Simulation summary

monoclinic Sc3FeSi3 (C2/m, no. 12)
functional: AM05
density of states within about 0.4 eV of the Fermi level: 0.669 states/eV per atom

monoclinic ZrSn2SSe5 (Cm, no. 8), freestanding sheet, 1 layer
functional: PET-OMat-S (machine-learned potential)
remark: doubtful: it includes the strain energy of another functional's geometry
energy of formation: -0.65 eV/atom